Simulation summary

Q: What does rVV10 give for Al<sub>5</sub>As<sub>3</sub>GaI<sub>3</sub> (#8) (remark: doubtful: the cell and its end members may not have kept one structure)?
A: The alloy formation enthalpy from the Cm parent compounds Ga<sub>2</sub>AsI and Al<sub>2</sub>AsI is 0.069 meV atom⁻¹.